{"compound": "MoO₃", "space_group": "C2, no. 5", "method": "r²SCAN", "incompressibility [GPa]": 29}
{"compound": "SnO", "space_group": "Pca2₁, no. 29", "method": "r²SCAN+rVV10", "incompressibility [GPa]": 20, "observed": "SnO (P4/nmm): bulk modulus 35 GPa"}
{"compound": "Zn2NiAl2F14", "space_group": "P-3", "method": "r²SCAN+rVV10", "incompressibility [GPa]": 28}
{"compound": "La3SbTe2", "space_group": "P-3m1", "method": "r²SCAN+rVV10", "incompressibility [GPa]": 59}
{"compound": "Ni₂CuZn", "space_group": "P4/mmm, no. 123", "method": "r²SCAN", "incompressibility [GPa]": 178}
{"compound": "Fe₅As₂Te₂", "space_group": "C2/m, no. 12", "method": "r²SCAN", "incompressibility [GPa]": 63}
{"compound": "rhombohedral WS₂", "method": "r²SCAN+D4", "incompressibility [GPa]": 57, "observed": "WS2 (P63/mmc): bulk modulus 61 GPa"}
{"compound": "B19 MoIr", "space_group": "Pmma, no. 51", "method": "r²SCAN", "incompressibility [GPa]": 332}
{"compound": "VAs", "space_group": "P6₃/mmc, no. 194", "method": "r²SCAN+rVV10", "incompressibility [GPa]": 110}
{"compound": "AgCu₂TaTe₄", "space_group": "P4̄2m, no. 111", "method": "r²SCAN", "incompressibility [GPa]": 29}
{"compound": "MgIn₁₀SnTe₁₂Se₆", "space_group": "P1, no. 1", "method": "r²SCAN+rVV10", "incompressibility [GPa]": 23}
{"compound": "Sr₃AlHO₄", "space_group": "I4/mcm, no. 140", "method": "r²SCAN", "incompressibility [GPa]": 93}
{"compound": "Sc₅BiSb₄", "space_group": "P6₃/mmc, no. 194", "method": "r²SCAN+rVV10", "incompressibility [GPa]": 71}
{"compound": "SrY₂Te₄", "space_group": "R3̄m, no. 166", "method": "r²SCAN+rVV10", "incompressibility [GPa]": 28}
{"compound": "Li4Sn", "space_group": "P213", "method": "r²SCAN+rVV10", "incompressibility [GPa]": 26}
{"compound": "rhombohedral SnTe", "method": "r²SCAN+rVV10", "incompressibility [GPa]": 37, "observed": "SnTe (cubic, Fm-3m): bulk modulus 45.7 GPa (single crystal, 80 K, from single-crystal elastic constants)"}